DFT results

formula & space group & method & imaginary part of the interband dielectric function at 0.5 eV & imaginary part of the interband dielectric function at 0.75 eV & imaginary part of the interband dielectric function at 1 eV & imaginary part of the interband dielectric function at 1.25 eV & imaginary part of the interband dielectric function at 1.5 eV & imaginary part of the interband dielectric function at 2 eV \\
\hline
SrMg2Sn2 & P21/m & r²SCAN & 12 & 25 & 17 & 17 & 15 & 19 \\
Ba2CaCu2 & P4/mbm & r²SCAN & 70 & 47 & 36 & 22 & 17 & 8.3 \\